First-principles data

crystal, symmetry, case, functional, remark, result, expt.
Ti₇C₄Bi₃, Immm, -, PBEsol, -, ΔE_f -0.66 eV per atom, -
Ag3Cd2ScSn12Te18, P2/m, (101) surface, r2SCAN, -, E_surf 0.24 J/m2, -
cubic BP, -, (311) surface, r2SCAN, may be polar, E_surf 2.20 J/m2, -
Sr₁₂PbBi₅PtSc₅O₃₆, P1, (100) surface, r2SCAN, may be polar, E_surf 1.24 J/m2, -
Cs2WO3, Immm, -, r²SCAN+rVV10, -, theoretical density 6.34 g/cc; decomposition energy (negative if stable) 265 meV atom⁻¹; cohesion energy 4.92 eV per atom; D(E_F) 0.10 per eV per atom, -
KNiAlH₆, Imma, -, r2SCAN, -, theoretical density 2.51 g/cc; decomposition energy (negative if stable) 83 meV atom⁻¹; cohesion energy 2.74 eV per atom, -
Hg4Zr11N10, P-3m1, -, "r²SCAN, for its lowest face", -, specific surface energy 0.56 J/m2; electron work function 4.51 eV, -
Sc₂Se₃, Fddd, -, r²SCAN+rVV10, -, theoretical density 4.55 g/cc; decomposition energy (negative if stable) -99 meV atom⁻¹; cohesion energy 5.28 eV per atom, "density 4.55 g/cm³ (Sc2S3 type, orthorhombic, 298 K), cohesive energy 4.91 eV per atom (heats of formation)"
Ca₂IrTaO₆, P2₁/c, -, PBEsol, -, bulk modulus B_0 191 GPa, -
Ra₂ZnTeO₆, P6₃mc, -, r2SCAN, -, bulk modulus B_0 105 GPa, -
LiCuAl₂S₄, P2₁, -, "r²SCAN, averaged at 300 K, over all directions", -, mean hole effective mass m_h* 2.09 m₀, -
Cu₂FeGaO₄, P2/m, -, r2SCAN, -, magnetic moment 0.00 μ_B/atom, -